Simulation summary

Within DFT (PBEsol), GeSb2Te4 (space group R-3m) (remark: doubtful) is found to have a density of states within about 0.2 eV of the Fermi level of 0.320 states/eV per atom.
Within DFT (PBEsol), a (100) film of VO2 (about 11 Å thick, with S for the outermost O) is found to have a density of states within about 0.2 eV of the Fermi level of 0.485 states/eV per atom, a spin polarisation near the Fermi level of 71.28 % and a largest spin moment on one atom of 0.912 μB.
Within WC, WGeSi (space group Cmcm) is found to have a density of states within about 0.2 eV of the Fermi level of 0.176 states/eV per atom.
the Sn8AuNi(010) surface (space group C222) (17.1 Å film) was studied in DFT (PBEsol), where its density of states within about 0.2 eV of the Fermi level equals 0.429 states/eV per atom.
Within DFT (PBEsol), Y2MgC2 (space group P-6m2) (remark: doubtful) is found to have a density of states within about 0.2 eV of the Fermi level of 0.124 states/eV per atom.
A (001)-cut slab of molybdenum digermanide (about 8 Å thick, with Al for the outermost Ge) was studied in LDA+SOC, where its density of states within about 0.2 eV of the Fermi level equals 0.853 states/eV per atom.
WP (space group P-6m2) was studied in DFT (PBEsol), where its density of states within about 0.2 eV of the Fermi level equals 0.381 states/eV per atom and its mean Fermi velocity equals 6.848 10⁵ m/s.
Within WC, the (001) surface of CoNi4 (space group C2/m) (5.2 Å film) is found to have a density of states within about 0.2 eV of the Fermi level of 1.527 states/eV per atom, a spin polarisation near the Fermi level of -77.22 % and a largest spin moment on one atom of 1.686 μB.
A sheet of 1T-TaS2 (space group P-3m1) (2 layers) was studied in DFT (LDA), where its density of states within about 0.2 eV of the Fermi level equals 0.482 states/eV per atom.
A (001)-cut slab of CoRuSi2 (about 9 Å thick, with Ir for the outermost Ru) was studied in DFT (PBE), where its density of states within about 0.2 eV of the Fermi level equals 0.574 states/eV per atom.
the V2Nb2CN3(100) surface (space group Imm2) (7.2 Å film) was studied in DFT (PBEsol), where its density of states within about 0.2 eV of the Fermi level equals 0.673 states/eV per atom.
Within DFT (PBE), the MoTiGe2(010) surface (space group P-6m2) (7.6 Å film) is found to have a density of states within about 0.2 eV of the Fermi level of 0.855 states/eV per atom.
Within r2SCAN+rVV10, an isolated sheet of tetragonal iron telluride (space group P4/nmm) (2 layers) is found to have a density of states within about 0.2 eV of the Fermi level of 0.522 states/eV per atom, a spin polarisation near the Fermi level of 34.85 % and a largest spin moment on one atom of 2.590 μB.
the MoNb2Si6(001) surface (space group C222) (13.1 Å film) was studied in DFT (r2SCAN), where its density of states within about 0.2 eV of the Fermi level equals 0.527 states/eV per atom.
Within r2SCAN+D4, Bi2Au (space group Fm-3m) (remark: doubtful) is found to have a density of states within about 0.2 eV of the Fermi level of 0.261 states/eV per atom.
the Nb4CNS2(11-20) surface (space group P-3m1) (6.6 Å film) was studied in DFT (PBE), where its density of states within about 0.2 eV of the Fermi level equals 0.612 states/eV per atom.